Simulation summary

Within r2SCAN + transition-state theory with a kT/h prefactor, oxygen vacancy near the a-Al₂O₃/a-InGaZn₄O₇ interface (6.7 Å into the amorphous InGaZn4O7 from interface 2, total charge +1, reaction: H in the O vacancy → the vacancy + H on a nearby anion) (remark: one path at one site in one model; the products have a lower arrangement; not checked against measurements) is found to have a log10 k_−1 (k_−1 in s⁻¹, reverse step, ZPE-corrected) at 125 °C of -4.4 and a log10 k_−1 (k_−1 in s⁻¹, reverse step, ZPE-corrected) at 400 °C of 2.9. Within HSE06 + transition-state theory with a kT/h prefactor, a regular Si-O bond near the interface of SiO2 on Si(001) (0.7 Å into the amorphous SiO2 from interface 1, total charge 0, reaction: among the atoms of Si-O + H2O, a step that breaks O-H and forms Si-O and O-H) (remark: one path at one site in one model; a more direct path may be much lower; not checked against measurements) is found to have a log10 k_−1 (k_−1 in s⁻¹, reverse step, ZPE-corrected) at 125 °C of 10.1 and a log10 k_−1 (k_−1 in s⁻¹, reverse step, ZPE-corrected) at 400 °C of 11.5. Within HISS + transition-state theory with a kT/h prefactor, a Si dangling bond with mixed back-bonding (two C, one N) near nitrided-SiO₂-covered 4H-SiC(112̄0) (0.6 Å into the 4H-SiC from interface 1, total charge +1, reaction: among the atoms of Si-H, a step that forms C-H) (remark: one path at one site in one model; a more direct path may be much lower; the end differs between HSE06 and r2SCAN; the same calculation in HSE06 missed its lab check) is found to have a log10 k_−1 (k_−1 in s⁻¹, reverse step, ZPE-corrected) at 125 °C of 10.3 and a log10 k_−1 (k_−1 in s⁻¹, reverse step, ZPE-corrected) at 400 °C of 11.6. a Si-centred dangling bond with mixed Si₂O back-bonding near SiO₂ on Si-strained Si₀.₇₅Ge₀.₂₅(001) (0.7 Å into the Si0.75Ge0.25 from interface 2, total charge 0, reaction: Si• + H2O → Si-OH + H) was studied in HISS + transition-state theory with a kT/h prefactor (remark: one path at one site in one model; the released atom ends up bonded, not free; an end point may not be fully relaxed; more than one step, with one saddle converged; not checked against measurements), where its log10 k_−1 (k_−1 in s⁻¹, reverse step, ZPE-corrected) at 125 °C equals -3.8 and its log10 k_−1 (k_−1 in s⁻¹, reverse step, ZPE-corrected) at 400 °C equals 3.3.